Simulation summary

orthorhombic HfO8Ti3 (C222), +4.5% (010) biaxial strain
functional: MACE-MPA-0+D3(BJ) (machine-learned potential)
strain energy per atom: 40.61 meV/atom
average in-plane stress (σxx + σyy)/2 (tensile > 0): 11.57 GPa

trigonal SSeZn2 (P3m1), +0.5% (0001) biaxial strain
functional: PET-OMAD-S (machine-learned potential)
strain energy per atom: 0.466 meV/atom
average in-plane stress (σxx + σyy)/2 (tensile > 0): 0.708 GPa

Ba3Ti2SnO9 (Amm2), +2.4% uniaxial strain along [001]
functional: PBE
strain energy per atom: 3.510 meV/atom
axial stress under uniaxial loading (tensile positive): 3.529 GPa

orthorhombic NbO4V (Cmmm), +1% (010) biaxial strain
functional: PET-OMat-S (machine-learned potential)
strain energy per atom: 3.656 meV/atom
average in-plane stress (σxx + σyy)/2 (tensile > 0): 4.812 GPa